First-principles data

[r2SCAN ΔSCF on r2SCAN+rVV10 geometries] clean (001) face of TiSi2 in the C54 structure, Cl atom (bonded to Si) of intact adsorbed SiH3Cl, coverage 0.64 per nm² (remark: not checked against measurements; the thin slab distorts; the surface is metastable, as it has a lower form; at best metastable, as a reacted form is lower): core-level Cl 2p3/2 binding-energy shift (relative to Cl bonded to Si in gaseous SiH3Cl, after adding the adsorbate-free surface's work function) = -3.76 eV, initial-state part of the Cl 2p3/2 shift (relative to Cl bonded to Si in gaseous SiH3Cl, after adding the adsorbate-free surface's work function) = -1.13 eV, final-state (screening) part of the Cl 2p3/2 shift (relative to Cl bonded to Si in gaseous SiH3Cl, after adding the adsorbate-free surface's work function) = -2.63 eV